DFT results

With DLPNO-CCSD(T)/CBS//B3LYP-D4 plus ωB97M-V/SMD solvation, we obtain for NH$_2$O⁻ attack on Si(OH)$_3$-OH in aqueous solution with Si–O bond cleavage (3 additional explicit water molecules, 1 M etchant, associative mechanism) (remark: this method missed its lab check) a Gibbs energy barrier at 25 °C (largest rise from the reactants or any minimum reached first) of 74.9 kJ/mol and a log10 of the Eyring rate per bond in s⁻¹ (25 °C, 1 mol/L of etchant) of -0.3.

With r2SCAN-D4/SMD//B3LYP-D4, we obtain for the aqueous cleavage of the Si-N bond of Si(OH)3-N(SiH3)2 (a cluster model of silicon nitride) by water (helped by F⁻) (3 further explicit waters, etchant at 1 mol/L, direct path with no adduct) (remark: this method missed its lab check; ωB97M-V's Si-N barriers are far below those from measured etch rates) a Gibbs energy barrier at 25 °C (largest rise from the reactants or any minimum reached first) of 89.3 kJ/mol and a log10 of the Eyring rate per bond in s⁻¹ (25 °C, 1 mol/L of etchant) of -2.9.

With PBE0-D3(BJ)/SMD//B3LYP-D4, we obtain for the acidic hydrolysis of the Si-Si bond of Si(OH)$_3$-SiH$_3$ (Si cluster model) by H$_3$O⁺(aq) (3 additional explicit water molecules, 1 M etchant, associative mechanism) (remark: this method missed its lab check; probably too high, as the hydronium must stay beside the bond) a Gibbs energy barrier at 25 °C (largest rise from the reactants or any minimum reached first) of 138.2 kJ/mol and a log10 of the Eyring rate per bond in s⁻¹ (25 °C, 1 mol/L of etchant) of -11.4.

With r2SCAN-D4/SMD//B3LYP-D4, we obtain for aqueous Ge–N bond cleavage by HF and H$_3$O⁺ in the Ge(OH)$_3$-NHGe(OH)$_3$ cluster model of an oxidized germanium nitride surface (extra explicit H2O: 3, etchant: 1 mol/L, preassociated, mechanism: associative) (remark: this method missed its lab check) a Gibbs energy barrier at 25 °C (largest rise from the reactants or any minimum reached first) of 33.1 kJ/mol and a log10 of the Eyring rate per bond in s⁻¹ (25 °C, 1 mol/L of preassociated etchant) of 7.0.

Calculations on the oxidative attack of CH3C(O)OOH on the Ge–H bond of the SiGe model cluster Ge(GeH$_3$)$_2$(SiH$_3$)-H in aqueous solution (one-step oxidation, [etchant] = 1 M, 3 extra explicit H2O) with LC-ωPBE-D3(BJ)/SMD//B3LYP-D4 (remark: this method missed its lab check; B3LYP-D4 and ωB97M-V disagree, so the saddle may be misplaced; ωB97M-V's barriers for Ge and SiGe are far above those from measured etch rates) yield a Gibbs energy barrier at 25 °C (largest rise from the reactants or any minimum reached first) of 138.8 kJ/mol and a log10 of the Eyring rate per bond in s⁻¹ (25 °C, 1 mol/L of etchant) of -11.5.

With PBE0-D3(BJ)/SMD//B3LYP-D4, we obtain for the cleavage of the Ge–Ge bond in Ge(GeH$_3$)$_2$F-GeH$_3$ (Ge cluster model) by F⁻ in aqueous solution (3 additional explicit water molecules, 1 M etchant, associative mechanism) (remark: this method missed its lab check; ωB97M-V's barriers for Ge and SiGe are far above those from measured etch rates) a Gibbs energy barrier at 25 °C (largest rise from the reactants or any minimum reached first) of 135.9 kJ/mol and a log10 of the Eyring rate per bond in s⁻¹ (25 °C, 1 mol/L of etchant) of -11.0.

Calculations on the aqueous cleavage of the In-O bond of [In(OH)3-OSi(OH)3]⁻ (a cluster model of a silicate of In) by HCl (3 further explicit waters, etchant at 1 mol/L, its parts already together, a path on which the metal first binds the new group) with PBE0-D3(BJ)/SMD//B3LYP-D4 (remark: this method missed its lab check; the metal has fewer neighbors than in many solids, so may react far more easily than its film; the metal may hold too few waters; ωB97M-V's barriers on metals are below measured ones; forms with a further bridge, which can be much lower, were left out) yield a Gibbs energy barrier at 25 °C (largest rise from the reactants or any minimum reached first) of 27.3 kJ/mol and a log10 of the Eyring rate per bond in s⁻¹ (25 °C, 1 mol/L of preassociated etchant) of 8.0.

Calculations on the aqueous cleavage of the Si-Si bond of Si(SiH3)(OH)2-SiH3 (a cluster model of silicon) by water (helped by H3PO4) (3 further explicit waters, etchant at 1 mol/L, direct path with no adduct) with LC-ωPBE-D3(BJ)/SMD//B3LYP-D4 (remark: this method missed its lab check) yield a Gibbs energy barrier at 25 °C (largest rise from the reactants or any minimum reached first) of 106.3 kJ/mol and a log10 of the Eyring rate per bond in s⁻¹ (25 °C, 1 mol/L of etchant) of -5.8.

With DLPNO-CCSD(T)/CBS//B3LYP-D4 plus ωB97M-V/SMD solvation, we obtain for the aqueous cleavage of the Si-N bond of Si(NHSiH3)2(OH)-NHSiH3 (a cluster model of silicon nitride) by OH⁻ (3 further explicit waters, etchant at 1 mol/L, associative path) (remark: this method missed its lab check; ωB97M-V's Si-N barriers are far below those from measured etch rates) a Gibbs energy barrier at 25 °C (largest rise from the reactants or any minimum reached first) of 63.4 kJ/mol and a log10 of the Eyring rate per bond in s⁻¹ (25 °C, 1 mol/L of etchant) of 1.7.

Calculations on the hydrolysis of the Si-Si bond in Si(OH)$_3$-SiH$_2$OH (a cluster model of silicon) in aqueous solution (alternative associative route rather than the lowest found, in neat water with 3 additional explicit waters) with PBE0-D3(BJ)/SMD//B3LYP-D4 (remark: this method missed its lab check) yield a Gibbs energy barrier at 25 °C (largest rise from the reactants or any minimum reached first) of 107.6 kJ/mol.

With ωB97M-V/SMD//B3LYP-D4, we obtain for the aqueous cleavage of the Ge-Ge bond of GeH(GeH3)(OH)-GeH3 (a cluster model of germanium) by F⁻ (3 further explicit waters, etchant at 1 mol/L, direct path with no adduct) (remark: this method missed its lab check; ωB97M-V's barriers for Ge and SiGe are far above those from measured etch rates) a Gibbs energy barrier at 25 °C (largest rise from the reactants or any minimum reached first) of 126.4 kJ/mol, a log10 of the Eyring rate per bond in s⁻¹ (25 °C, 1 mol/L of etchant) of -9.3 and a log10 of the second-order Eyring rate constant per bond in L mol⁻¹ s⁻¹ (25 °C, dilute limit) of -9.3.

With ωB97M-V/C-PCM//B3LYP-D4, we obtain for Ge–H bond cleavage in the germanium cluster model GeH(GeH$_3$)$_2$-H by OH⁻ in aqueous solution (6 extra explicit H2O, [etchant] = 1 M, direct, adduct-free alternative to the lowest pathway found) (remark: this method missed its lab check; ωB97M-V's barriers for Ge and SiGe are far above those from measured etch rates) a Gibbs energy barrier at 25 °C (largest rise from the reactants or any minimum reached first) of 133.3 kJ/mol.